Simulation summary

DFT-PBE gives NaZn4Sb3 (R-3m) a magnetic moment of 0.00 μB/atom.